Simulation summary

Formula  Theory  Remark  Result
gaseous RhI2  ωB97M(2)//PBE0-D3(BJ)  a ground state's spin is unsure  energy of the doublet relative to the quartet 3.9 kJ/mol
SiHN(C(CH3)(NCH(CH3)2))(CH(CH3)2) adsorbed on Ni/Si-terminated NiSi(010) (axes b < a < c)  rev-vdW-DF2  -  nearest-neighbour C_ads–Si_surf distance 2.03 Å; nearest-neighbour N_ads–Si_surf distance 1.75 Å; nearest-neighbour Si_ads–Ni_surf distance 2.25 Å; adsorbate C–C bond length 1.53 Å; r$_{max}$(C–N), adsorbate-internal bonds 1.49 Å; d_N–Si of the adsorbed species 1.73 Å